Within PBEsol, Ba2BiTaO6 (R-3) (+2% biaxial strain in the (0001) plane) is found to have an average electron effective mass of 0.50 m0.
Within PBEsol, In$_{2}$GaAlS$_{6}$ (#8) (+3% biaxial strain in (010), no Poisson relaxation) is found to have an average electron effective mass of 0.52 m0.
Within WC, HfNiPb (F-43m) (remark: doubtful: the gap is so narrow that the bands may be inverted) is found to have an average electron effective mass of 0.49 m0.
Within PW91, HfZr2O6 (C2) is found to have an average electron effective mass of 0.64 m0.
Within r2SCAN+D4, Mg$_{2}$CdZnO$_{4}$ (#99) is found to have an average electron effective mass of 0.28 m0.
Mg3ZnS4 (C2/m) (-1.2% biaxial strain in the (010) plane) was studied in r²SCAN, where its average electron effective mass equals 0.35 m0.
Within PBE, ordered In$_{0.5}$Al$_{0.5}$N (#8) (+1.2% axial strain in the [010] direction) is found to have an average electron effective mass of 0.16 m0.
Ag$_{2}$TaNbO$_{6}$ (#146) was studied in PBE, where its average electron effective mass equals 0.88 m0.
Cd$_{3}$Ga$_{2}$SnO$_{8}$ (#8) was studied in r2SCAN+rVV10, where its average electron effective mass equals 0.20 m0.
Mg$_{4}$ZnCdO$_{6}$ (#6) ((001) biaxial strain, ε = -0.5%) was studied in mBJ, where its average electron effective mass equals 0.40 m0.
Al$_{8}$AsPSb$_{6}$ (#38) (under +3.6% shear between [001] and [100]) was studied in PBEsol, where its average electron effective mass equals 0.18 m0.
Within revTPSS, HfWO$_{5}$ (#26) is found to have an average electron effective mass of 1.79 m0.
Within rev-vdW-DF2, Ba$_{2}$YNbO$_{6}$ (BYNO) (#225) (remark: doubtful) is found to have an average electron effective mass of 0.64 m0.
ordered Ta$_{0.5}$Nb$_{0.5}$N (#7) was studied in PBEsol (remark: doubtful), where its average electron effective mass equals 0.44 m0.
Sr$_{2}$ZrHfO$_{6}$ (#38) (pressurized to 4 GPa) was studied in PBEsol, where its average electron effective mass equals 0.54 m0.
SrPbTi$_{2}$O$_{6}$ (#123) was studied in r²SCAN (remark: doubtful), where its average electron effective mass equals 0.67 m0.
A freestanding sheet of ordered In$_{0.5}$Ga$_{0.5}$S was studied in GLLB-SC, where its average electron effective mass equals 0.28 m0.
gray selenium was studied in LDA, where its average electron effective mass equals 0.18 m0.
Within PBEsol, MgV$_{2}$O$_{6}$ (magnesium metavanadate) (#12) (pressurized to 8 GPa) (remark: doubtful) is found to have an average electron effective mass of 3.06 m0.
Within PBEsol, rutile ZnF2 (P42/mnm) (-0.8% uniaxial strain along [100]) is found to have an average electron effective mass of 0.42 m0.
Within PW91, BAl3P2As2 (Pmm2) is found to have an average electron effective mass of 0.36 m0.
rocksalt rubidium hydride (#225) ((001) biaxial strain, ε = -0.75%) was studied in PBE (remark: doubtful: the differences between the cells may be largely numerical noise or rounding), where its average electron effective mass equals 0.48 m0.
Zn$_{6}$S$_{3}$SeTe$_{2}$ (#156) was studied in PBE (remark: doubtful: the gap is so narrow that the bands may be inverted), where its average electron effective mass equals 0.09 m0.
Pb$_{2}$TiZrO$_{6}$ (#123) was studied in LDA (remark: doubtful), where its average electron effective mass equals 0.71 m0.